DFT results

With DFT-HSE06, we obtain for sodium on the barium site (Na_Ba) (12-fold site) in Ba2Nb2O7 (P2_1) (1 in 8) a calculated largest gap near E_F of 3.694 eV, a calculated highest occupied to lowest unoccupied eigenvalue gap of 0.000 eV, a net spin magnetisation per cell of 1 Bohr magnetons and a largest on-site spin moment of 0.100 Bohr magnetons.

With DFT-HSE06, we obtain for neutral interstitial sodium (Na_i) in NaCuClI (P3m1) (36-atom cell) a calculated largest gap near E_F of 2.390 eV and a calculated highest occupied to lowest unoccupied eigenvalue gap of 0.000 eV.

With HISS, we obtain for Mg4Pd5Au(101) (P4/mmm) (12.6 Å film) (remark: doubtful: it includes the strain energy of another functional's geometry) a surface energy σ of 1.4 J/m².

With DFT-PBEsol, we obtain for CaCu2Al(10-10) (P6_3/mmc) (10.9 Å film) a vacuum work function of 3.3 eV.

Calculations on bismuth on the germanium site (Bi_Ge) in SrMg6Ge2 (P4/mmm) (1 in 8) with HSE12s yield a density of states N(E) averaged over approximately E_F ± 0.4 eV of 0.300 states/eV per atom.

With rev-vdW-DF2, we obtain for TiV2WN2(100) (Imm2) (7.9 Å film) a density of states N(E) averaged over approximately E_F ± 0.2 eV of 0.768 states/eV per atom.

With OFR2, we obtain for La12Ag2AuZn6Al3 (C2/m) a calculated E_g of 0.0 eV.

With DFT-r2SCAN, we obtain for tellurium on the sulfur site (Te_S) in dihafnium sulfide (Hf2S) (P6_3/mmc) (1 in 8) a lattice constant a of 3.399 Å, a length of lattice vector c of 11.87 Å, an average distance from the dopant site to its 6 nearest neighbors of 2.781 Å and a relative change in volume per atom of 2.825 %.

With N12, we obtain for cobalt pyroborate (Co2B2O5) (P-1) (remark: doubtful) a calculated largest gap near E_F of 0.324 eV.

Calculations on HfFeCo4 (F-43m) with DFT-HSE06 yield a largest on-site spin moment of 3.335 Bohr magnetons.

Calculations on a neutral calcium vacancy (V_Ca) in a sheet of Sr2CaI6 (45-atom cell, from the pure elements) with DFT-HSE06 yield a formation energy E_f of 7.1 eV.

With DFT-HSE06, we obtain for a neutral tantalum vacancy (V_Ta) (next to 4 Ru and 10 Ta) in Ta2Ru (Cmcm) (36-atom cell) a density of states N(E) averaged over approximately E_F ± 0.4 eV of 0.475 states/eV per atom.

Calculations on a 2D sheet of Ta3WSe8 with DFT-r2SCAN yield a lattice constant a of 3.432 Å, a unit-cell parameter b of 11.90 Å and a height difference Δz between the highest and lowest atoms of 3.377 Å.

Calculations on La2AgZn (Pm) with DFT-PBEsol yield a calculated E_g of 0.0 eV.

Calculations on SrAgBi(001) (P4/nmm) (15.0 Å film) with DFT-r2SCAN yield a mean nearest-neighbor separation of 3.135 Å, a geometric slab thickness excluding atomic radii of 12.03 Å and a minimum nearest-neighbour distance of 3.035 Å.

With DFT-r2SCAN, we obtain for silicon on the gallium site (Si_Ga) (site 2 of 3) in In4Ga3AlSb8 (Cm) (1 in 6) (remark: doubtful) an energy of substitution of 1.4 eV.

With DFT-HSE06, we obtain for neutral magnesium on the silicon site (Mg_Si) (3-fold site) in MgLaSi2 (I4_1/amd) (32-atom cell) a density of states N(E) averaged over approximately E_F ± 0.4 eV of 0.190 states/eV per atom.

Calculations on Cu2HgSnSe2S2 (Fmm2) with DFT (LDA) (remark: doubtful: it includes the strain energy of another functional's geometry) yield a mixing energy relative to Cu2HgSnSe4 and Cu2HgSnS4 in the I-42m structure of 5.163 meV per atom.

With DFT-r2SCAN, we obtain for MnFeCoPd (P4mm) (remark: doubtful: it relaxed to a cell whose proportions differ from the given one's by over 8%) an elastic stiffness constant C12 of 104.1 GPa, an elastic stiffness constant C13 of 129.8 GPa, an elastic stiffness constant C33 of 191.3 GPa, an elastic stiffness constant C44 of 112.8 GPa, a largest on-site spin moment of 3.856 Bohr magnetons and a Poisson's ratio ν_H in the Hill approximation of 0.290.

With DFT (LDA), we obtain for Ni2CuIn2(11-20) (P3m1) (6.3 Å film) a calculated E_g of 0.0 eV.

With DFT-PBEsol, we obtain for zirconium on the scandium site (Zr_Sc) in ScTiCu4Al2 (Fddd) (1 in 4) a density of states N(E) averaged over approximately E_F ± 0.4 eV of 0.340 states/eV per atom.

Calculations on Ru2Ni3PtAl6 (P4/mmm) with r2SCAN+SOC yield a density of states N(E) averaged over approximately E_F ± 0.4 eV of 0.363 states/eV per atom.

With DFT-PBEsol, we obtain for ZnGePAs (Cc) a lattice constant a of 7.842 Å, a unit-cell parameter b of 7.843 Å, a length of lattice vector c of 6.715 Å, a mass density of 4.812 g/cm³, a mean nearest-neighbor separation of 2.366 Å and a lattice parameter β (conventional cell) of 125.4 deg.

Calculations on neutral selenium on the rhodium site (Se_Rh) (4-fold site) in Rh5PdSe8 (I-4m2) (28-atom cell) with DFT-PBEsol yield a density of states N(E) averaged over approximately E_F ± 0.4 eV of 0.528 states/eV per atom.

With DFT-r2SCAN, we obtain for the (010) surface of PdNi3 (C2/m) (5.2 Å film) a density of states N(E) averaged over approximately E_F ± 0.2 eV of 0.825 states/eV per atom, a DOS spin polarization near E_F of -70.87 % and a largest on-site spin moment of 1.091 Bohr magnetons.

With r2SCAN+SOC, we obtain for sodium on the zirconium site (Na_Zr) (site 1 of 2) in Zr4TiC5 (C2/m) (1 in 12) a density of states N(E) averaged over approximately E_F ± 0.4 eV of 0.293 states/eV per atom.

With WC, we obtain for CsSnSb(11-20) (P6_3mc) (6.7 Å film) an E_vac − E_CBM of 1.8 eV.

With DFT-HSE06, we obtain for the (010) surface of Sr2InReO6 (P21/c) (8.6 Å film) a net magnetization of 0.2 μB/atom.

Calculations on the (110) surface of TaMn4Al3 (P4/mmm) (6.3 Å film) with HISS (remark: doubtful) yield a density of states N(E) averaged over approximately E_F ± 0.2 eV of 0.312 states/eV per atom and a DOS spin polarization near E_F of -26.36 %.

Calculations on a neutral sulfur vacancy (V_S) (site 3 of 6) in Nb2Pt3S6Se4 (P3m1) (45-atom cell) with r2SCAN+D3(BJ) yield an average nearest-neighbor outward relaxation at the defect site of -0.023 Å and a largest displacement of a host atom of 0.113 Å.

Calculations on a (10-10)-oriented film of Sr2CaAg6 (about 7 Å thick ({11-20} on the underlying hexagonal axes), with Cu for the outermost Ag) with GAM (remark: doubtful: the k-mesh, or the interpolation on it, may be too coarse) yield a vacuum work function of 3.3 eV.

Calculations on chlorine on the sulfur site (Cl_S) in Mg4STe3 (Pmn2_1) (1 in 4) with SevenNet-l3i5 (machine-learned potential) yield an energy of substitution of 0.2 eV.